Compound & Space group & Case & Functional & Remark & Result \\
\hline
Ca2Pd2Bi & P4/mbm & - & v2-sregTM & - & density of states within about 0.2 eV of the Fermi level 0.425 states/eV per atom \\
Ba1 Bi3 & Pm$\bar{3}$m & - & HISS & - & density of states within about 0.2 eV of the Fermi level 0.530 states/eV per atom \\
TiCo & Cmcm & (001) surface, 4.0 Å film & LDA & - & density of states within about 0.2 eV of the Fermi level 1.042 states/eV per atom \\
Ni4 Pd4 Rh1 & I4/mmm & - & WC & - & density of states within about 0.2 eV of the Fermi level 1.407 states/eV per atom; spin polarisation near the Fermi level -71.56 %; largest spin moment on one atom 0.939 μB \\
Ag1 Mg1 Pd1 Zr1 (110) surface & F$\bar{4}$3m & 9.3 Å film & LDA & - & density of states within about 0.2 eV of the Fermi level 0.680 states/eV per atom \\
Ag1 Al1 Cu5 Pt1 (11$\bar{2}$0) surface & R3m & 6.2 Å film & PBEsol & doubtful & density of states within about 0.2 eV of the Fermi level 0.363 states/eV per atom \\
Co2AgAl3 & P4/mmm & (110) surface, 10.0 Å film & HSE06 & - & density of states within about 0.2 eV of the Fermi level 0.326 states/eV per atom \\
Ir4 Ru1 & R$\bar{3}$m & - & r2SCAN & - & density of states within about 0.2 eV of the Fermi level 0.868 states/eV per atom \\
Ba1 In1 P1 (110) surface & P4/nmm & 9.6 Å film & HSEsol+SOC & - & density of states within about 0.2 eV of the Fermi level 0.203 states/eV per atom \\
Au2 Mg3 Zr1 (110) surface & Pmc2$_1$ & 12.1 Å film & PBEsol & - & density of states within about 0.2 eV of the Fermi level 0.561 states/eV per atom \\
Fe1 Ta4 Zn1 (101) surface & P4/mcc & 3.9 Å film & r2SCAN & - & density of states within about 0.2 eV of the Fermi level 1.056 states/eV per atom \\
Ga6 Rh1 Sr2 & - & (10$\bar{1}$0)-oriented slab, about 10 Å thick (on the ordered crystal's own axes), with In for the outermost Ga & r2SCAN & - & density of states within about 0.2 eV of the Fermi level 0.458 states/eV per atom \\